Calculated properties

We ran ωB97M-V without VV10//ωB97X-D3(BJ) on gaseous NbCl4(NEtMe) (name: tetrachloro(ethylmethylamido)niobium) (remark: not checked against measurements) and found that its static isotropic electronic polarizability α_iso is 22.6 Å³.
We ran r2SCAN on HSE06 geometries on a pair made of Sn substituting for Ga and Fe substituting for Ga in GaN (charge +1, spin 5/2, about Cs symmetry, nucleus: N with 3 Ga at 1.95 Å and 1 Fe at 1.96 Å, 1.96 Å from the atom with the most spin, mean of 2 alike) (remark: in a test radical the isotropic part was over 25% off the all-electron value) and found that its isotropic part of the nitrogen-14 hyperfine tensor is 6.00 MHz and its dipolar hyperfine coupling T of ¹⁴N (A∥ = A_iso + 2T) is 1.03 MHz.
We ran PBEsol on r2SCAN geometries on the recoil ejection of TiO from the surface of initially bare TiN(100) slab with O in place of N at 8.4 per nm² (outward-normal kick to the whole TiO group incl. shared ligands, 2 Ti-N, 2 Ti-O and 4 O-Ti bonds to the surface, Ti 0.36 Å below the highest atom, 0.71 nm² cell, 0 K) (remark: not checked against measurements) and found that its neutral TiO removal energy at frozen geometry is 11.63 eV.
We ran optB88-vdW//rev-vdW-DF2 on the reaction SiI2OCH3* → SiIOCH3* + I* on Si-terminated ZrSi2(021) (axes c < a < b) (remark: the same calculation in rev-vdW-DF2 missed its lab check) and found that its energy barrier for the surface reaction from the adsorbed initial state is 0.26 eV.
We ran r2SCAN+rVV10 on rescaled r2SCAN geometries on P trapped at a vacancy of Ru in RuO2 [P42/mnm] (P next to 6 O) (remark: not checked against measurements; run without spin, though r2SCAN would give the crystal moments) and found that its interstitial P–vacancy binding energy without zero-point correction (positive = attractive) is 5.86 eV and its E_b(P–vacancy) for interstitial P (positive = bound, incl. r²SCAN ZPE) is 5.90 eV.
When a pair made of interstitial Li and C substituting for O in alpha-quartz O2Si [P3_221] (M_tot = 1 μ_B at q = +2, M_tot = 2 μ_B at q = +1, metastable state at q = +1) is calculated with HSE06 hybrid DFT (remark: one charge is never the lowest (negative U); the pair isn't bound at some charges; such values missed their lab check), the relaxation energy in charge state +2, from the equilibrium geometry of charge state +1 is 2.01 eV.
We ran PBEsol ΔSCF on r2SCAN+rVV10 geometries on a Cl atom (in Cl3Ti; bonded to Ti; one of 3 alike) of the adsorbed product of the step O-H* + TiCl4 → O-TiCl3* + HCl on amorphous Al2O3 with a surface OH density of 7.2 nm⁻² (surface concentration Γ = 0.90 nm⁻²) (remark: not checked against measurements; one small patch, and a learned potential made the glass; the surface is metastable, as it has a lower form; the product may have lower forms) and found that its Cl 2p3/2 core-electron binding energy shift (ΔCEBE) relative to Cl bound to Ti in an isolated TiCl4 molecule is -1.92 eV.
We ran LAK on r2SCAN geometries on an O atom (bonded to 3 In; 3.00 Å from the defect) at an O vacancy (charge +2; the missing O was bonded to 2 In and 1 Zn; nearest metals In at 2.3 Å, Zn at 2.4 Å, In at 2.6 Å, Zn at 2.9 Å and In at 3.1 Å) in amorphous InGaZnO_x (In/Ga/Zn molar ratio 4/1/1) (remark: such values missed their lab check; a learned potential made the glass) and found that its C_Q (e²qQ/h) of ¹⁷O is 5.95 MHz.
We ran transition-state theory on HSE06-D3(BJ)//r2SCAN+rVV10 on the reaction OH* + H2S → SH* + H2O (surface group's replacement) on β-phase Ga2O3(010) surface after hydroxylation, with areal densities of 5.8 nm⁻² for terminal OH and 5.8 nm⁻² for bridging OH (1.37 nm² surface cell) (remark: not checked against measurements; the barrier may be largely the molecule's release from another site) and found that its base-10 logarithm of the rate constant (s⁻¹) at 300 °C, with the adsorbed state as the initial state is 10.0 and its base-10 logarithm of the rate constant (s⁻¹) at 400 °C, with the adsorbed state as the initial state is 10.4.
We ran PW6B95-D3(BJ)//ωB97X-D3(BJ) on the vapor-phase oxidative insertion of the acetylacetonate complex Rh(acac) into HF yielding RhH(acac)F (acac: acetylacetonate) (remark: the same calculation in ωB97M-V missed its lab check on transition metals' reaction enthalpies; a ground state's spin is unsure) and found that its reaction enthalpy ΔH_r (298 K) is -83.9 kJ/mol.
When a pair made of interstitial F and antisite Si on the C sublattice in 4H-CSi [P6_3mc] (h configuration on the C sublattice, M(q = +1) = 0 μ_B, M(q = 0) = 1 μ_B, with the q = +1 state metastable) is calculated with DD-r2SCAN (remark: one charge is never the lowest (negative U); from an extrapolated curve; such values missed their lab check), the relaxation energy in charge state 0, from the equilibrium geometry of charge state +1 is 2.25 eV.
When Rh (fcc) sigma-7 (321)[-111] symmetric tilt grain boundary with Ru solute (0.81 nm² per solute atom) is calculated with r2SCAN meta-GGA (remark: only its sign was checked against measurements; the host has moments that may be an artifact), the Rice-Wang change in work of separation per solute atom, solute at its most stable site on either fracture surface (negative if embrittling) is -0.01 eV and the solute-induced change in work of separation, with the solute at its most stable site on either fracture surface is 0.00 J m⁻².
When cleavage along the (110) plane of Si2Ti [Cmcm] (C49 (a < c < b), cut at a 0.70 Å interlayer spacing, terminations Ti / Ti) is calculated with r2SCAN meta-GGA (remark: r2SCAN probably overstates the clean faces' magnetism), the traction at a rigid opening displacement of 1.05 Å is 21.0 GPa, the traction at a rigid opening displacement of 1.4 Å is 14.1 GPa, the traction at a rigid opening displacement of 1.9 Å is 7.69 GPa, the traction at a rigid opening displacement of 2.6 Å is 3.86 GPa and the traction at a rigid opening displacement of 3.6 Å is 1.50 GPa.
We ran r2SCAN meta-GGA on oxygen vacancy with incorporated nitrogen near the interface between amorphous HfO2 and the amorphous InGa3Zn2O8 beneath it (in the amorphous HfO2, 1.0 Å away from interface 1) (remark: one site in one model; includes a wider rearrangement of the stack; a lower structure may be missing; the defect moves or rebonds away from this site; not checked against measurements) and found that its binding energy E_b referenced to an isolated N atom, positive for a bound state, with the defect charge unchanged at +2 is 1.97 eV, its binding energy with respect to atomic N (positive = exothermic binding) at E_F = E_V of amorphous InGa3Zn2O8 is 6.80 eV and its binding energy with respect to atomic N (positive = exothermic binding) at E_F = E_V + E_g/2 of amorphous InGa3Zn2O8 is 4.23 eV.
When the band of the bend of NH bonded to C and two Co (mixed with the bend of CH bonded to two C; C-C stretch of CH bonded to two C; the 2nd highest in wavenumber of 3 such; one mode per cell) at the reacting site after the step aniline → NHPh* + H* (aniline dissociates at a bond to H) on bare cobalt (0001) substrate (cell area 0.8 nm²) is calculated with r2SCAN+rVV10 (remark: not checked against measurements; the product may have lower forms), the integrated IR absorption intensity per cell, polarised along the surface normal is 7.0 km/mol.
When the nearest metal to an H on metal at an O vacancy holding two H (charge +2) in a-InZnO (In:Zn = 1:2) is calculated with LAK on r2SCAN geometries (remark: such values missed their lab check; a learned potential made the glass), the mean absolute ⁶⁷Zn quadrupolar coupling constant C_Q over 6 sites where that atom is Zn is 19.7 MHz, the ⁶⁷Zn C_Q magnitude (min of 6 Zn sites) is 10.3 MHz, the maximum magnitude of the ⁶⁷Zn quadrupolar coupling constant C_Q over 6 sites where that atom is Zn is 30.5 MHz and the standard deviation (1σ) of the magnitude of the ⁶⁷Zn quadrupolar coupling constant C_Q over 6 Zn sites is 7.0 MHz.
We ran DFT (PBEsol) on Pd diffusion in fcc Ir (bulk) (remark: the same calculation in r2SCAN missed its lab check) and found that its migration energy of the Pd–vacancy pair on Ir sites is 2.74 eV.
When a pair made of an O vacancy and W substituting for Hf in baddeleyite-type HfO2 (charge +2, spin 1, on the O site with 3 Hf at a mean 2.08 Å, about C1 symmetry, nucleus: O with 1 W at 2.17 Å and 3 Hf at 2.17 to 2.23 Å, 2.17 Å from the atom with the most spin) is calculated with r2SCAN on HSE06 geometries, the ¹⁷O quadrupole coupling constant is -1.23 MHz and the integrated spin magnetization in the atom's Voronoi volume is 0.051 electrons.
When an ordered monolayer of the sulfonic acid C4H10O3S (R-SO3H → RSO3* + H*, R = butyl, H* on a surface anion) on bare m-ZrO2(-111) surface (molecules packed at 2.25 per nm², 1 to a cell) is calculated with optB88-vdW on rev-vdW-DF2 geometries (remark: this kind of calculation missed its lab check; such changes were mostly too negative), the work function change upon coating (vacuum level shift, no band bending) is -1.27 eV.
When gaseous AsFBr (name: bromofluoroarsenic) is calculated with binary-encounter-Bethe (BEB) theory on G0W0 levels//ωB97X-D3(BJ) (remark: not checked against measurements), the Maxwellian electron-impact ionization rate coefficient at T_e = 2 eV is 2.9e-16 m³/s, the Maxwellian electron-impact ionization rate coefficient at T_e = 3 eV is 2.2e-15 m³/s, the Maxwellian electron-impact ionization rate coefficient at T_e = 5 eV is 1.4e-14 m³/s and the Maxwellian electron-impact ionization rate coefficient at T_e = 10 eV is 6.6e-14 m³/s.
We ran harmonic transition-state theory on RPBE//rev-vdW-DF2 on the reaction HCOOH* → HCO* + OH* on Mo(110) precovered with 6.2 O per nm² (1.12 nm² cell) (remark: the layer rearranges into a higher form than its reference, and a lower one may exist; any barrier to entering the layer is left out) and found that its log10 of the reactive sticking coefficient at 300 °C, neglecting site blocking by the layer is -5.8.
We ran r2SCAN+rVV10 on HF-exposed β-Si3N4(0001) with 6.0 OH/nm² and 6.0 NH/nm², after 2.7 HF/nm² had adsorbed (1.50 nm² surface cell) (remark: a rebuilt layer, which a real surface needn't reach; the starting surface has a lower form) and found that its Bader charge state (average net charge) of newly added F attached to 1 Si is -0.89 e and its average F–Si distance for added F with 1 bonded Si neighbours is 1.601 angstrom.
When the recoil ejection of Br from the surface of initially bare Si(100), with buckled dimers (p(2×2)), then modified (added Br: 13.5 per nm²) (kick along the outward normal to the Br atom, which has 1 Br-Si bond to the surface and is outermost, 1.18 nm² cell at 0 K) is calculated with r2SCAN molecular dynamics (remark: not checked against measurements), the est. post-escape outward K.E. of Br (recoil energy 5.369 eV) is 0.04 eV.
We ran r2SCAN-D4//ωB97X-D3(BJ) on the reactant-side complex in the gas-phase protolytic ligand exchange RhCl(CO)2 + CH3C(O)OH → Rh(CH3C(O)O)(CO)2 + HCl (spin multiplicity 1) (remark: not checked against measurements) and found that its 298 K enthalpy referenced to the isolated reactants is -142.7 kJ/mol.